DFT results

Compound	Space group	Case	Method	Remark	Density of states within about 0.4 eV of the Fermi level [states/eV per atom]
rock-salt VC	Fm-3m	neutral C vacancy, 32-atom cell	RPBE+U	-	0.526
Al₉Nb₃Ti₄	P4/mmm	neutral Nb vacancy (site 1 of 2), supercell size: 32 atoms	PBEsol	doubtful: the average over energy may be far from the value at the Fermi level itself, and can even change the other way	0.653
ordered Zr₀.₅Ti₀.₅Si₂	Amm2	neutral native Zr interstitial, supercell size: 30 atoms	optB88-vdW	-	0.407
Se₂TaTe₂Zr	P2/m	neutral Te on the Ta site, supercell size: 24 atoms	r²SCAN	-	0.403